Calculated properties

r2SCAN+rVV10 predicts that PdNiSn4 (R-3m) has a DOS within ~0.2 eV of E_F of 0.367 states/eV per atom.
DFT-PBEsol gives LiCa2AgCl6 (R3) (remark: doubtful) a hole eff. mass (directional harmonic avg.) of 3.484 m₀.
DFT-r2SCAN gives CsBrCl2 (R-3m) (remark: without LO-TO splitting) a highest Γ-point phonon frequency of 271 cm^-1.
DFT-HSE06 predicts that RbScGeCl6 (P312) has a heat of formation of -1.81 eV/atom.
DFT-r2SCAN gives BeAgAuSiS4 (I-4) a hole eff. mass (directional harmonic avg.) of 1.008 m₀ and a highest zone-center phonon frequency of the computed cell of 514.3 cm^-1.
AM05 predicts that Ru3Ni2 (Cmmm) (remark: doubtful: it includes the strain energy of another functional's geometry) has a heat of formation of 0.16 eV/atom.
DFT-HSE06 gives Na3Ag3Sb2 (R-3m) a heat of formation of -0.32 eV/atom.
DSH gives SrCdBiF (P4/nmm) (under uniaxial strain of +2% in the [110] direction) a calculated band gap of 1.03 eV.
PET-MAD-S 1.6 (machine-learned potential) predicts that Ti6PdCd (Pm-3) (remark: without LO-TO splitting) has a highest Γ-point phonon frequency of 273 cm^-1.
DFT-r2SCAN gives full-Heusler MnRh2Ti a magnetic moment of 1.23 μB per atom.
DFT-PBEsol predicts that In4SSe (C2/m) (-1% biaxial strain in the (001) plane) has a DOS within ~0.2 eV of E_F of 0.312 states/eV per atom, a total energy per atom referenced to zero strain of 0.582 meV atom⁻¹ and a direction-averaged in-plane stress σ_ip (positive for tension) of -0.386 GPa.
PET-MAD-S 1.6 (machine-learned potential) predicts that BaCu2TiS3Se (P1) has a volume of 23.4 Å³/atom.